First-principles data

vdW-DF2 predicts that the neutral V(Cl) defect in a sheet of ClHLu (24-atom cell, μi = μi(pure element)) (remark: doubtful: it includes the strain energy of another functional's geometry) has a ΔEf of 3.93 eV.